First-principles data

| Crystal | Space group | Case | Method | Remark | Relative energy E_rel (FM-initialized state taken as zero) [meV per Ni atom] |
|---|---|---|---|---|---|
| cubic Ag3CdNiSe4 | P-43m, No. 215 | AFM stacking of FM (111) layers | DFT (PBE) | doubtful | 2.14 |
| orthorhombic PdNi | Pmmn, No. 59 | non-spin-polarized | DFT (r2SCAN) | doubtful: it includes the strain energy of another functional's geometry | 188.8 |